We ran RPBE//rev-vdW-DF2 on the reaction Ru(C6H6)(tmm)* → Ru(CH2C(CH)CH2)(C6H6)* + H* on Ru(0001) precovered with 7.5 NH per nm² (1.59 nm² cell, tmm: trimethylenemethane) (remark: the layer has a lower arrangement that the search missed; any barrier to entering the layer is left out) and found that its energy of the activated complex relative to the reactant in the gas phase is 1.89 eV.